At the WC level, HfZr2N4 (space group Imma) (remark: doubtful: it includes the strain energy of another functional's geometry) shows an E_mix (ref. Hf3N4 and Zr3N4, both Fd-3m) of -3.875 meV atom⁻¹.

At the DFT-PBE level, ZrHf2N4 (space group Fd-3m) (remark: doubtful: it includes the strain energy of another functional's geometry) shows an E_mix (ref. Hf3N4 and Zr3N4, both Fd-3m) of -13.29 meV atom⁻¹.